First-principles data

IrOs4 [I4/m, #87] | r2SCAN | ΔH_f: 0.10 eV atom⁻¹
Si5O4Se6 [I-4] | r2SCAN | bulk modulus B: 11 GPa
Ag2ZnSiSe4 [Pc] | r2SCAN+rVV10 | theoretical density: 5.45 g/cm³ | decomposition energy (negative if stable): 12 meV atom⁻¹ | atomization energy per atom: 3.40 eV atom⁻¹
Al15As31Ga16Si2 [Cm, #8] | r2SCANh | V/N: 22.6 Å³ per atom
Ga2In4Mg5O24P4 [C2/m, #12] | r2SCAN+rVV10 | bulk modulus B: 145 GPa
Mo2NOs2(10-10) surface [P6_3/mmc, #194], slab: large | r2SCAN | meta-GGA (r2SCAN) adsorption energy for *N: -1.53 eV | meta-GGA (r2SCAN) adsorption energy for *O: -1.47 eV | E_ads(N) − E_ads(O) (r2SCAN): -0.07 eV
CCdN2 [R-3m, #166] | r2SCAN | static relative permittivity ε_r screening a point charge: 10.4
Co3NiSi8 [Pm-3m] | r2SCAN | V/N: 12.6 Å³ per atom